Compound & Symmetry & System & Functional & Remark & Em along [001] (no ZPE) [eV] & Energy barrier for [001] diffusion with zero-point vibrational energy from r2SCAN [eV] \\
\hline
TaN & P6̄m2, no. 187 & migration of the H interstitial & PBEsol on rescaled r2SCAN geometries & not checked against measurements & 1.53 & 1.42 \\